First-principles data

cubic Rb2NaZrCl6 in Fm-3m, No. 225; HSE; largest sphere-integrated Zr moment magnitude 0.56 μB
tetragonal Ba2CuO2Se in P4/mmm, No. 123; HSE; largest sphere-integrated Cu moment magnitude 0.66 μB
Cs3BaNi2F9 in P-3m1; HSE; largest sphere-integrated Ni moment magnitude 1.76 μB
triclinic Ba2CaReO6 in P-1, No. 2; HSE; largest sphere-integrated Re moment magnitude 0.44 μB